Calculations on Ca2Ag4Sn3Ge (calcium silver tin germanide) (space group No. 38) with r²SCAN yield a mean nearest-neighbour (NN) distance of tin for a coordination number of 5 of 2.765 Å. With r²SCAN, we obtain for CaAg2SnGe (calcium silver tin germanide) (space group No. 63) a mean nearest-neighbour (NN) distance of tin for a coordination number of 5 of 2.739 Å.